compound & case & functional & remark & isotropic component of the germanium-73 hyperfine tensor [MHz] & ⁷³Ge axial hyperfine parameter b (defined by A∥ = a + 2b) [MHz] \\
\hline
α-quartz GeO$_2$ & Y–Y complex (YGe–YGe), charge -1, spin 1/2, about C1 symmetry, nucleus: Ge with 5 O at 1.78 to 1.93 Å, 1.81 Å from the atom with the most spin & r2SCAN on HSE06 geometries & this charge is never the stable one; the isotropic part lacks core polarization & 22.7 & 0.35 \\
Ge & Bi–vacancy complex (BiGe–VGe), at the measured lattice, charge 0, spin 1/2, about Cs symmetry, nucleus: Ge with 3 Ge at 2.44 to 2.45 Å and 1 Bi at 2.76 Å, 4.58 Å from the atom with the most spin, mean of 2 alike & PBEsol on HSE06 geometries & probably depends on the cell's size; sensitive to the k-mesh; the isotropic part lacks core polarization & -4.76 & -1.45 \\